Calculated properties

* Nb₃VO₂₂S₄ (space group P2), (001) surface plane: r2SCAN+rVV10 semi-local DFT electron affinity (EA) 7.91 eV, VBM depth below vacuum (semi-local functional) 9.60 eV